First-principles data

crystal  functional  remark  G_ads (harmonic), 10 Pa, 200 °C [eV]  G_ads (harmonic), 10 Pa, 300 °C [eV]  G_ads (harmonic), 10 Pa, 400 °C [eV]
AlH₃(N(CH₃)₃) adsorbed at the Al/Ru-terminated (110) face of RuAl  rev-vdW-DF2  this method missed its lab check on binding energies  -2.42  -2.16  -1.90
CHCCHCCF₂ on the θ-CuAl₂(101) surface terminated by Al and Cu  rev-vdW-DF2  this method missed its lab check on binding energies  -1.53  -1.20  -0.88